Simulation summary

r2SCAN ΔSCF gives a vacancy of Ge next to interstitial H in alpha-quartz GeO2 (space group P3121) (charge -3, atom: Ge with 5 O at 1.78 to 1.92 Å and 1 Ge at 2.69 Å, 1.9 Å from the defect) (remark: such values missed their lab check) a final-state (screening) part of the Ge 2p shift (relative to the perfect crystal) of -0.09 eV.